Computed values

- diamond cubic Si (Fd-3m), Te on Si's site next to a vacancy of Si, net spin 2 μB at charge 0 and 1 μB at charge -1: DD-r²SCAN (remark: the spin is unsure; from an extrapolated curve; such barriers missed their lab check, and real ones can be far lower) Eb,n (classical, CC diagram, q = 0 before capture) 0.00 eV, hole capture barrier Eb (classical, CCD, initial charge state q = -1) 1.19 eV
- N/Ti-terminated TiN(100) with adsorbed CH3N: RPBE//rev-vdW-DF2 (remark: the same calculation in rev-vdW-DF2 missed its lab check) formation energy referenced to gas-phase CH4, NH3 and H2 1.67 eV
- sinoite (Si2N2O), nearest-neighbor F_O–H_i pair, charge -1, spin 1/2, about Cs symmetry, nucleus: O with 2 Si at 1.62 Å, 3.32 Å from the atom with the most spin: r²SCAN on HSE06 geometries (remark: this charge is never the stable one) ¹⁷O NQCC -5.00 MHz, Voronoi spin population of the atom 0.027 electrons
- a-InGaZnO4 at a low density of 4.75 g/cm³, In atom (bonded to 5 O; 3.21 Å from the defect) at interstitial H (charge +1; as a hydroxyl; nearest metals Ga at 2.5 Å, Ga at 2.5 Å, Zn at 2.6 Å, In at 2.9 Å and In at 3.2 Å): r²SCAN (remark: such values missed their lab check, which had only other elements; a learned potential made the glass; the structure isn't a minimum in HSE06) indium-115 quadrupolar coupling C_Q 128 MHz, quadrupolar asymmetry parameter ηQ 0.87
- Ga2O3 with an amorphous structure, O atom (of a hydroxyl; neighbours Ga at 1.90 Å (which has 5 O), Ga at 2.01 Å (6 O); H at 0.969 Å; 0.97 Å from the defect) at interstitial H (charge +1; as a hydroxyl; nearest metals Ga at 2.3 Å, Ga at 2.6 Å, Ga at 2.7 Å, Ga at 2.8 Å and Ga at 2.9 Å), convolved with a 1 eV broadening function, energies calibrated on the observed peak of ZnO: r²SCAN with half a core hole (remark: such values missed their lab check; a learned potential made the glass; includes a lasting rearrangement of the glass) E_onset (O K-edge, σ = 0.25 Mb) 534.59 eV, normalized first moment of the O K-edge XAS spectrum over 528–548 eV 540.50 eV, energy of the 1st of 2 peaks in the oxygen K-edge X-ray absorption spectrum 537.2 eV, O K-edge NEXAFS peak energy (2nd peak out of 2) 541.9 eV
- amorphous Al2O3 with 7.2×10¹⁴ OH/cm², reaction O-H* + Mo(NMe2)4 → O-Mo(NMe2)3* + HNMe2 (Mo(NMe2)4 = tetrakis(dimethylamido)molybdenum) at a full inhibitor layer of bis(dimethylamino)dimethylsilane (bound by SiMe2(NMe2)2 + H* → SiC4H12N* + C2H7N; 1.8 per nm²), less one molecule per cell,, 1.11 nm² slab cell, gas phase at 10 Pa: transition-state theory on optB88-vdW//r²SCAN+rVV10 (remark: not checked against measurements; an unconfirmed saddle; its electronic state is in doubt; one patch of a glass that a learned potential made; the slab has a lower form; with estimated vibrations) Arrhenius activation energy of the reaction from the adsorbed state at 250 °C 0.58 eV, log10 of the rate constant from the adsorbed state in s⁻¹ at 250 °C 7.5
- gallium nitride (GaN), nearest-neighbor As_N–F_i pair, charge -1, atom: F with 3 Ga at 1.87 to 2.00 Å and 4 N at 2.27 to 2.40 Å, part of the defect: r²SCAN ground-state Bader charge of F -0.84 e
- amorphous In-Ga-Zn-O (In:Ga:Zn = 4:1:1), In atom (neighbours O at 2.06, 2.09, 2.11, 2.13 and 2.21 Å; nearest metal Ga at 3.13 Å; 2.48 Å from the defect) at an O vacancy (charge +2; the missing O was bonded to 3 In and 1 Ga; nearest metals Ga at 2.1 Å, In at 2.5 Å, In at 2.5 Å, In at 2.6 Å and Zn at 2.8 Å): HSE06 ΔSCF on r²SCAN geometries (remark: not checked against measurements; a learned potential made the glass; without the cell's charged background, about 0.2 eV higher per unit of positive charge) ΔEB(In 3d) with respect to the pristine-film In average 0.31 eV